First-principles data

| compound | system | method | remark | result |
|---|---|---|---|---|
| α-cristobalite SiO$_{2}$(101) with a single-silanol surface concentration of 4.9 × 10¹⁴ cm⁻² | reaction O-GaEt2* + NH2 → O-GaEt(CH2CH2)* + NH3 (hydrogen abstraction by a radical; following O-H* + GaEt3 → O-GaEt2* + C2H6; the grafted Ga is bonded to one O and one OH of the surface), simulation box cross-sectional area: 1.63 nm2 | r²SCAN+rVV10 | no other adsorption site was searched | ZPE correction to the pre-reaction adsorption energy 0.08 eV |
| Si(100)-(2×1), with one H on each dimer atom | reaction Si-H* + Zr(MeCp)2Me(OMe) → Si-Zr(MeCp)2(OMe)* + CH4 (ligand exchange on a hydrogen-ended surface), 1.18 nm² cell | r²SCAN+rVV10 | - | ZPE correction to the pre-reaction adsorption energy 0.01 eV; zero-point contribution to the reaction energy, with reactants and products each at infinite separation 0.05 eV |